Ru(0001) with 1 ML of H in fcc sites, surface Ru atom (bonded to 2 H and 9 Ru; level with the adsorbate-free surface's top heavy atom) beside reacted SiH2(NHtBu)2 (turned into C8H23N2Si (with H from the slab, on Ru)), coverage 0.63 per nm² by r²SCAN on r²SCAN+rVV10 geometries (remark: other products may be lower) -> Q_Bader of Ru (ground state) 0.08 e, q_Bader(Ru) with the core hole (hole charge included) -0.23 e